Computed values

bare Ru(0001) against ZrO2(-111) (monoclinic, hydroxylated, 4.5 bridging OH per nm²), initial uptake of tricarbonyl(trimethylenemethane)ruthenium after the inhibitor 3-hexyne (100 Pa; a full layer wherever it stays), precursor at 10 Pa by transition-state theory on rev-vdW-DF2//r2SCAN+rVV10 (no better than guessing on published processes) (remark: this method missed its lab check on sticking probabilities; first steps on ideal surfaces, not a film's selectivity; the limits are for a further step that takes 1 s or no time; this approach missed its lab check on selectivity; uptake on Ru(0001) is rough; uptake on ZrO2 is rough) => lower limit of the common logarithm of the Ru(0001)-to-ZrO2 uptake-rate ratio at 150 °C -17.3, lower limit of the common logarithm of the Ru(0001)-to-ZrO2 uptake-rate ratio at 250 °C -14.0, lower limit of the common logarithm of the Ru(0001)-to-ZrO2 uptake-rate ratio at 350 °C -11.8, upper limit of log10 of the uptake rate on Ru(0001) over that on ZrO2 at 150 °C -11.5, upper limit of log10 of the uptake rate on Ru(0001) over that on ZrO2 at 250 °C -7.0, upper limit of log10 of the uptake rate on Ru(0001) over that on ZrO2 at 350 °C -5.8